| formula | space group | case | method | density of states N(E) averaged over approximately E_F ± 0.2 eV [states/eV per atom] |
|---|---|---|---|---|
| ordered PbGe0.75Sn0.25 | Cmm2, #35 | +2% (100) biaxial strain | AM05 | 0.301 |
| Au2Mg2Sn2Sr | R-3m, #166 | - | LDA | 0.240 |